- SrMg2Rh2 (space group P4/mbm): GGA-PBEsol energy of formation -0.25 eV/atom
- Ag5Cu4 (space group Fmmm), (010) surface, 8.1 Å film: r2SCAN+D4 density of states within about 0.2 eV of the Fermi level 0.338 states/eV per atom
- LaNi2Al5 (space group Immm), point defect Mn_Ni, 1 of 8 replaced: HSE (remark: doubtful) substitution energy 2.27 eV
- Pd6Al5(0 0 1) slab (space group Immm), 12.9 Å thick layer: HSE calculated band gap 0.00 eV
- TiNbVSn (space group F-43m), point defect Nb_V (q = 0), 32-atom supercell, elemental reference states: PET-OMat-S (machine-learned potential) defect formation energy 0.06 eV
- CrRh3(11-20) slab (space group P-6m2), 8.0 Å thick layer: GGA-PBEsol surface energy 3.05 J/m2
- Ir4CuAl5(1 0 1) slab (space group P4/mmm), 8.8 Å thick layer: r²SCAN mean distance to the nearest neighbour 2.493 Å, distance between the film's outermost nuclei 8.089 Å, shortest distance between two atoms 2.431 Å
- Ti2Ni3Si4 (space group P-3m1): MVS density of states within about 0.2 eV of the Fermi level 0.379 states/eV per atom
- Zr3Ta5C8 (space group Cm), neutral Zr-on-Ta antisite (site 3 of 5), 48-atom cell, from the pure elements: r²SCAN defect formation energy -0.63 eV
- KNaLiLaI6 (space group R3): optPBE-vdW volume 41.8 Å³/atom
- Ta2WV3C6 (space group P-1), point defect Cr_V (site 2 of 2), 1 of 6 replaced: SevenNet-0 (machine-learned potential) substitution energy 1.31 eV
- CoNiAs(10-10) slab (space group P-62m), 5.2 Å thick layer: MACE-MPA-0 (machine-learned potential) surface energy 1.25 J/m2
- BaY2Ag3 (space group P4/mmm), (110) surface, 5.2 Å film: r²SCAN (remark: doubtful) density of states within about 0.2 eV of the Fermi level 1.023 states/eV per atom
- CaCo4In6(1 0 0) slab (space group I-42m), 9.9 Å thick layer: r²SCAN surface energy 1.18 J/m2
- Ca2Mg5Y (space group I4/mmm), point defect H_i (q = 0), 32-atom host supercell: r²SCAN largest shift of a host atom 0.094 Å
- V4N (space group Pm-3m): PET-OMAD-S (machine-learned potential) bulk modulus 230 GPa
- Y2RuF2 (space group I4/mmm): PET-MAD-S 1.6 (machine-learned potential) volume 16.2 Å³/atom
- Pb7S3SeTe3 (space group Cm), neutral Pb vacancy (site 6 of 7), 42-atom cell, from the pure elements: r²SCAN (remark: doubtful) defect formation energy 2.39 eV
- Cs2NaTiCl6(1 1 0) slab (space group Fm-3m), 14.6 Å thick layer: vdW-DF2 net moment 0.10 μB/atom
- In6Al7 (space group R-3m): r²SCAN (remark: without LO-TO splitting) top optical phonon 336 cm-1
- BaIn2Te4(1 0 0) slab (space group I422), 4.2 Å thick layer: DFT-LDA calculated smallest direct gap 1.598 eV
- LiLuTe2(11-20) slab (space group R-3m), 10.5 Å thick layer: r²SCAN calculated band gap 1.36 eV
- Ga2Te5 (space group I4/m), point defect In_Ga, 1 of 8 replaced: r²SCAN substitution energy -0.03 eV
- SrAsH(1 1 0) slab (space group P21/m), 9.5 Å thick layer: HISS (remark: doubtful: it includes the strain energy of another functional's geometry) surface energy 0.34 J/m2